DFT results

| Crystal | Space group | Method | Result |
|---|---|---|---|
| ordered CdTe$_{0.875}$Se$_{0.125}$ | F-43m | r2SCAN+rVV10 | average volume of cadmium atoms by Bader partitioning 24.3 Å^3; average volume of tellurium atoms by Bader partitioning 44.2 Å^3; average volume of selenium atoms by Bader partitioning 36.8 Å^3 |
| InSb$_3$ | P4/nmm | r2SCAN+rVV10 | density of states at the Fermi level 0.24 per eV per atom |